Calculated properties

With r²SCAN, we obtain for a neutral vacant cadmium site in tetragonal Cd2CuGaTe4 (I-42m) (in the cadmium-rich limit) a ΔE_f of 1.88 eV.

With the study of a defect (r2SCAN+rVV10, against HSE06's band edges), we obtain for interstitial copper in tetradymite-type Bi2SeTe2 a defect formation energy at mid-gap under the most favorable growth conditions of 0.41 eV and a midgap interstitial formation energy E_form relative to the elemental phase of 0.41 eV.

With r²SCAN, we obtain for the (101) surface of Nb4Ni5Sn5 (I-4) (no spin) (remark: may be polar) a γ_surf of 1.95 J/m2.

Calculations on rhombohedral GdHfN2 (R-3m) with r²SCAN yield a formation energy per atom of -1.90 eV/atom.

Calculations on tetragonal Al4CoFe3 (P4/mmm) (NSP calculation) with r²SCAN yield a cell volume per atom of 11.4 Å³/atom.

Calculations on Te7O6F30 (R-3) with r2SCAN+rVV10 yield a net magnetic moment μ of 0.00 Bohr magnetons per atom.

With HSE, we obtain for monoclinic BaIn2P2 (P2_1/m) a valence-band N_v*K* at the HSE06 level of 1.6, a m_h* in the lightest direction (HSE06) of 0.45 m_0, a largest eigenvalue of the HSE06 hole effective mass tensor of 1.24 m_0, a smallest HSE06 direct gap between the top two valence bands near the band edge of 0.10 eV, an assured hole Fermi surface complexity factor (HSE06) of 1.6 and an assured hole density-of-states effective mass (HSE06) of 0.93 m_0.

With r2SCAN+rVV10, we obtain for half-Heusler BiLaPd a D_calc of 9.23 g/cc, an energy relative to competing phases of -83 meV atom⁻¹ and a cohesive energy of 4.83 eV/atom.